## tetragonal Cr<sub>3</sub>Rh<sub>4</sub> (I4/mmm)
r2SCAN results
density of states within about 0.2 eV of the Fermi level: 0.921 states/eV per atom

## trigonal CGeSi (P-3m1)
r2SCAN results
density of states within about 0.2 eV of the Fermi level: 0.153 states/eV per atom

## orthorhombic Pb<sub>2</sub>HgTe<sub>3</sub> (Immm)
BLYP results
density of states within about 0.2 eV of the Fermi level: 0.335 states/eV per atom

## hexagonal Cu<sub>3</sub>Sn (P6<sub>3</sub>/mmc), +3% shear deformation between [0001] and [11-20]
r2SCAN results
remark: doubtful
density of states within about 0.2 eV of the Fermi level: 0.277 states/eV per atom

## hexagonal Ta<sub>2</sub>VN<sub>3</sub> (P-6)
PBEsol results
density of states within about 0.2 eV of the Fermi level: 0.223 states/eV per atom

## hexagonal CaInSn (P6<sub>3</sub>/mmc), at p = 2 GPa
r2SCAN+SOC results
density of states within about 0.2 eV of the Fermi level: 0.309 states/eV per atom

## tetragonal Ir<sub>4</sub>Au<sub>5</sub> (I4/mmm)
MGGAC results
density of states within about 0.2 eV of the Fermi level: 0.691 states/eV per atom

## Mg2Au2Ga (Immm), +2% biaxial strain in the (010) plane
PBEsol results
density of states within about 0.2 eV of the Fermi level: 0.306 states/eV per atom
energy relative to the unstrained cell: 5.000 meV/atom
mean in-plane stress, positive in tension: 2.286 GPa

## tetragonal Fe<sub>5</sub>RhNi<sub>2</sub> (I4/mmm), at the lattice parameters of Fe<sub>5</sub>RhPt<sub>2</sub>
r2SCAN results
density of states within about 0.2 eV of the Fermi level: 0.958 states/eV per atom
spin polarisation near the Fermi level: -67.79 %
largest spin moment on one atom: 3.081 μB

## orthorhombic La<sub>2</sub>Ag<sub>3</sub>Pd (Pmm2)
vdW-DF-cx results
density of states within about 0.2 eV of the Fermi level: 0.740 states/eV per atom

## tetragonal TaCo<sub>2</sub> (I4/mmm)
vdW-DF-cx results
density of states within about 0.2 eV of the Fermi level: 1.773 states/eV per atom
mean Fermi velocity: 1.541 10⁵ m/s
spin polarisation near the Fermi level: -62.58 %
largest spin moment on one atom: 1.033 μB

## Sn2C (Fm-3m)
LDA results
density of states within about 0.2 eV of the Fermi level: 0.263 states/eV per atom
mean Fermi velocity: 7.564 10⁵ m/s